| Formula | Symmetry | Functional | Average interband ε₂ between 800 and 2500 nm |
|---|---|---|---|
| tetragonal Y2RhAu | P4/mmm | DFT-r2SCAN | 17 |